DFT results

| Formula | Space group | Method | B_0 [GPa] |
|---|---|---|---|
| Ni1 Ru2 | P-3m1 | DFT-PBEsol | 291 |